Simulation summary

monoclinic Mg₄(BH₄)(BO₃)₂F in P2 / r²SCAN, of the electrons alone, at long wavelengths / refractive index n: 1.443 / optical anisotropy Δn: 0.041